## Pt1 Zn2 Zr1 [F-43m]
PBEsol results
lowest optical phonon at the zone centre (negative if imaginary): 110.2 cm⁻¹

## Bi3 Ga4 In2 P3 [P3m1]
SCAN+rVV10 results
calculated band gap: 0.00 eV